According to r2SCAN, SrRhP [P213] has an optical absorption per unit volume of a small spherical particle in water between 400 and 700 nm of 18 μm²/μm³ and an optical absorption per unit volume of a small spherical particle in water between 700 and 1350 nm of 6.8 μm²/μm³.